Calculated properties

With PBE0, we obtain for Ba7Ca2Si12O15(CN2)6N8 (P1, no. 1) a calculated least direct gap of 5.87 eV and a density of 3.52 g/cm³.

With r²SCAN+rVV10, we obtain for CuScInS4 (Imma) a bulk modulus of 82 GPa.